Simulation summary

formula	space group	system	method	result
MgCdZn3O5	Cm, monoclinic	-	DFT (PBEsol)	conduction-band effective mass 0.14 m_0
MgZn2O3	Cm, monoclinic	indium at the zinc position (site 2 of 4), 1 in 12	DFT (PBE)	a-axis length 12.04 angstrom; lattice parameter b 3.317 angstrom; c-axis length 7.797 angstrom; ⟨d_NN⟩ (dopant site, 4-fold coordination) 2.108 angstrom; relative change in volume per atom 2.443 %
tetragonal zirconium trialuminide	-	(100) surface, 4.0 Å film	DFT (PBEsol)	average nearest-neighbour interatomic distance 2.723 angstrom; vertical distance between the film's topmost and bottommost nuclei 2.980 angstrom; minimum distance between any two atoms 2.602 angstrom
PtPdSi2	Pmc21	-	DFT (PBE)	a-axis length 3.558 angstrom; lattice parameter b 6.080 angstrom; c-axis length 5.629 angstrom; crystal density 9.756 g/cc; average nearest-neighbour interatomic distance 2.446 angstrom; minimum distance between any two atoms 2.427 angstrom